Formula; Case; Theory; Remark; Energy relative to the wurtzite phase [meV per formula unit]
rock salt Al0.75Sc0.25N with Ca on 2.08% of the cation sites and O on 2.08% of the anion sites; stress-free, one quasi-random Al35Sc12CaN47O cell; r2SCAN+rVV10; this method missed its lab check; 164.6